Calculated properties

When FePt (R-3m) is calculated with DFT-PBEsol, the net magnetic moment μ is 1.57 μB per atom. In the lab, FePt (L1_0, P4/mmm) shows a saturation moment per atom of 1.7 μB (approximate value, magnetometry). We ran DFT-PBE on TaRuO4 (Cmmm) and found that its net magnetic moment μ is 0.07 μB per atom. When NaLi2Cr6O12 (P-3) is calculated with PBE+U, the net magnetic moment μ is 0.71 μB per atom. We ran DFT-PBE on Ba2FeNbO6 (P4/mmm) and found that its net magnetic moment μ is 0.42 μB per atom. We ran DFT-PBE on WReSSe3 (P3m1) and found that its net magnetic moment μ is 0.08 μB per atom. When MnRuPtNi5 (Immm) is calculated with DFT-PBEsol, the net magnetic moment μ is 0.96 μB per atom. When CoPd3 (P63/mmc) (keeping the CoNi3 lattice) is calculated with DFT-PBEsol, the net magnetic moment μ is 0.69 μB per atom. Experimentally, unstrained CoPd3 (phase not stated) has a saturation moment per atom of 0.85 μB (extrapolated to 0 K and infinite field, magnetic induction). We ran DFT-PBEsol on Ba2HfRuO6 (Fm-3m) (+0.75% uniaxial strain along [001]) and found that its net magnetic moment μ is 0.20 μB per atom. We ran RPBE on MgMn6Sn6 (P6/mmm) and found that its net magnetic moment μ is 1.13 μB per atom. We ran DFT-PBE on CoAgAl (P3m1) (biaxial ε∥ = +1.6%, (0001) plane) and found that its net magnetic moment μ is 0.34 μB per atom. When WTi2VSe8 (Cmm2) is calculated with DFT-PBEsol, the net magnetic moment μ is 0.07 μB per atom. When NaCrP2S7 (C2) (biaxial ε∥ = +2.4%, (001) plane) is calculated with PBE0, the net magnetic moment μ is 0.27 μB per atom. We ran LDA (VWN) on Co2PtNi (Pmmm) and found that its net magnetic moment μ is 1.12 μB per atom. When LaCrTeO6 (P-31c) ([11-20] axis strained uniaxially by +0.75%) is calculated with DFT-PBEsol, the net magnetic moment μ is 0.33 μB per atom. We ran DFT-PBEsol on KCuVN2 (P-4m2) (+1% uniaxial strain along [110]) and found that its net magnetic moment μ is 0.18 μB per atom. When Mn2Co2N (Cmmm) (+4.5% shear strain between [010] and [100]) is calculated with DFT-PBE, the net magnetic moment μ is 1.34 μB per atom. We ran LAK on HfTiV2O8 (Imm2) and found that its net magnetic moment μ is 0.17 μB per atom. When sodium ferrate (Cmcm) (biaxial ε∥ = -1.6%, (001) plane) is calculated with hybrid DFT (HSE06), the net magnetic moment μ is 0.29 μB per atom. When Eu3Zn6Ge2 (Im-3m) is calculated with PBE+U, the net magnetic moment μ is 1.98 μB per atom. We ran WC on Fe7Sn4 (P-6m2) and found that its net magnetic moment μ is 1.37 μB per atom. We ran DFT-PBEsol on Ni2HfTiO6 (R3) and found that its net magnetic moment μ is 0.40 μB per atom. When RuCoNi2 (P-6m2) is calculated with DFT-PBEsol, the net magnetic moment μ is 0.65 μB per atom. We ran AM05 on CuFePt2F12 (P-1) ([100] axis strained uniaxially by -1.5%) and found that its net magnetic moment μ is 0.31 μB per atom. We ran DFT-PBE on Fe2CoNi (P4/mmm) (biaxial ε∥ = -1.5%, (001) plane) and found that its net magnetic moment μ is 1.99 μB per atom.